Within DFT (PBEsol), neutral $\mathrm{P_{Ga}}$ (site 3 of 4) in Ga$_{4}$Al$_{4}$N$_{7}$P (Cm) (relative to the pure elements, supercell of 32 atoms) is found to have a ΔE$_{f}$ of 3.03 eV.